Calculated properties

Calculations on Rb2AuI (space group Cmcm) with PET-MAD-S 1.6 (machine-learned potential) yield a shear modulus (Hill average) of 6.90 GPa, a Young's modulus (Hill average) of 17.11 GPa, a Poisson's ratio (Hill average) of 0.241, a longitudinal speed of sound in a polycrystal of 2.065 km/s, a transverse speed of sound in a polycrystal of 1.207 km/s and an elastic Debye temperature of 113.4 K.
Calculations on HfRuZr (space group I4mm, #107) with PET-OMat-S (machine-learned potential) yield a shear modulus (Hill average) of 63.95 GPa, a Young's modulus (Hill average) of 166.8 GPa, an elastic constant C11 of 273.8 GPa, an elastic constant C12 of 78.89 GPa, an elastic constant C13 of 90.49 GPa and an elastic constant C33 of 214.4 GPa.
With MACE-MPA-0 (machine-learned potential), we obtain for As₃Ga₂In₂Sb (space group Fmm2, #42) a shear modulus (Hill average) of 23.48 GPa, a Young's modulus (Hill average) of 61.04 GPa, a highest zone-centre vibration of the computed cell of 223.2 cm⁻¹, a Poisson's ratio (Hill average) of 0.300, a Vickers hardness (empirical estimate) of 3.545 GPa and a longitudinal speed of sound in a polycrystal of 3.951 km/s.
With r²SCAN, we obtain for Cl₄K₂Pt (space group P4/mmm, #123) a shear modulus (Hill average) of 9.15 GPa, a Young's modulus (Hill average) of 22.98 GPa, an elastic constant C11 of 33.93 GPa, an elastic constant C12 of 6.44 GPa and an elastic constant C13 of 8.66 GPa.
With GGA-PBEsol, we obtain for Mg₂SnTe₃ (space group Immm, #71) a shear modulus (Hill average) of 27.07 GPa, a Young's modulus (Hill average) of 68.51 GPa, a Poisson's ratio (Hill average) of 0.266, a longitudinal speed of sound in a polycrystal of 3.935 km/s, a transverse speed of sound in a polycrystal of 2.224 km/s and an elastic Debye temperature of 243.0 K.
With PET-OMat-S (machine-learned potential), we obtain for Ag₃HfS₄ (space group P4̄3m, #215) a shear modulus (Hill average) of 17.82 GPa, a Young's modulus (Hill average) of 42.19 GPa, an elastic constant C11 of 49.21 GPa, an elastic constant C12 of 8.73 GPa, an elastic constant C44 of 16.37 GPa and a Poisson's ratio (Hill average) of 0.184.
Calculations on Hf₂Mg₃Pd₆Zr (space group Immm, #71) with PET-OMAD-S (machine-learned potential) yield a shear modulus (Hill average) of 41.15 GPa, a Young's modulus (Hill average) of 111.6 GPa, a Poisson's ratio (Hill average) of 0.356, a longitudinal speed of sound in a polycrystal of 4.391 km/s, a transverse speed of sound in a polycrystal of 2.074 km/s and an elastic Debye temperature of 271.4 K.
Calculations on Al₃AsBSb₃ (space group Amm2, #38) with GGA-PBEsol yield a shear modulus (Hill average) of 37.90 GPa, a Young's modulus (Hill average) of 95.39 GPa, a highest zone-centre vibration of the computed cell of 526.3 cm⁻¹, an energy of mixing from Al3BSb4 and Al3BAs4 in the Amm2 structure of -39.93 meV/atom, a Poisson's ratio (Hill average) of 0.259 and a Vickers hardness (empirical estimate) of 5.723 GPa.
Calculations on Pb3MoO6 (space group R-3) with PET-OMat-S (machine-learned potential) yield a shear modulus (Hill average) of 17.51 GPa, a Young's modulus (Hill average) of 48.86 GPa, an elastic constant C11 of 100.1 GPa, an elastic constant C12 of 61.91 GPa, an elastic constant C13 of 69.26 GPa and an elastic constant C33 of 100.5 GPa.
Calculations on Hg5S4Se (space group I-4) with PET-OMAD-S (machine-learned potential) yield a shear modulus (Hill average) of 14.15 GPa, a Young's modulus (Hill average) of 39.13 GPa, an elastic constant C11 of 70.73 GPa, an elastic constant C12 of 45.12 GPa, an elastic constant C13 of 50.93 GPa and an elastic constant C33 of 65.42 GPa.
Calculations on Bi₄SSc₆Se (space group C2/m, #12) with SevenNet-l3i5 (machine-learned potential) yield a shear modulus (Hill average) of 30.19 GPa, a Young's modulus (Hill average) of 78.65 GPa, a highest zone-centre vibration of the computed cell of 311.2 cm⁻¹, an energy of mixing from Sc3Bi2Se and Sc3Bi2S in the Immm structure of -1.417 meV/atom, a Poisson's ratio (Hill average) of 0.302 and a longitudinal speed of sound in a polycrystal of 3.927 km/s.
With SevenNet-l3i5 (machine-learned potential), we obtain for PbSe₂Sr₄Te₃ (space group Cm, #8) a shear modulus (Hill average) of 16.23 GPa, a Young's modulus (Hill average) of 41.71 GPa, a highest zone-centre vibration of the computed cell of 125.2 cm⁻¹, an energy of mixing from Sr4PbSe5 and Sr4PbTe5 in the I4/m structure of 15.63 meV/atom, a Poisson's ratio (Hill average) of 0.285 and a longitudinal speed of sound in a polycrystal of 3.228 km/s.